DFT results

carbon on oxygen's site with extra hydrogen near the interface of amorphous SiO2 on amorphous InGaZnO4, model 2 (6.6 Å into the amorphous InGaZnO4 from interface 1) was studied in DFT-HSE06 (remark: one site in one model; includes a wider rearrangement of the stack; an unsure charge correction; the passivant doesn't stay bonded at the defect; binding against interstitial H probably comes from the glass's unlike sites, not an attraction; its depth differs with its charge; not checked against measurements), where its binding energy (positive if bound) relative to interstitial H 5.0 Å into the amorphous InGaZnO4 (Fermi level at mid-gap of amorphous InGaZnO4) equals 0.42 eV.